Calculated properties

Task: estimate the HSE06-D3(BJ)//r2SCAN+rVV10 result for the etch step *Zn + *OH + HF(g) + HF(g) → *Zn-F + HF(g) + H2O(g) (HF turning OH into H2O, with a second HF as the proton's relay) on hydroxylated wurtzite ZnO(10-10), with 3.0 terminal OH, 3.0 bridging OH and 3.0 H2O per nm² (1.34 nm² cell) (remark: not checked against measurements; a barrierless path may exist; a higher saddle may lie on the way; the saddle covers only a later part of the step; the saddle covers only part of the step).
Answer: reverse barrier (from the adsorbed products) 0.27 eV

Task: estimate the optB86b-vdW on r2SCAN geometries result for Pt diffusing by the vacancy mechanism in ZrC (Fm-3m, #225) (on Zr's site, paired with a vacancy of Zr) (remark: not checked against measurements).
Answer: solute-vacancy binding energy (positive if they attract) 2.65 eV

Task: estimate the RPBE//r2SCAN+rVV10 result for the etch step *Al + *OH + HCl(g) → *Al-Cl + H2O(g) (HCl turning OH into H2O; once the site has reacted with 1 HCl) on bare (1-102) surface of α-Al2O3 (1.22 nm² cell) (remark: not checked against measurements; a higher saddle may lie on the way; the saddle covers only a later part of the step).
Answer: activation barrier (from the adsorbed state) 0.66 eV and transition-state energy (relative to the separated reactants) 0.60 eV

Q: What does RPBE on r2SCAN geometries give for vanadium diffusing by the vacancy mechanism in ScAl (Pm-3m, #221) (on Sc's site, paired with a vacancy of Sc) (remark: the same calculation in r2SCAN missed its lab check; the whole cell distorts, so it may depend on the cell's size; an upper bound)?
A: The activation energy of diffusion at a fixed vacancy concentration is 1.17 eV.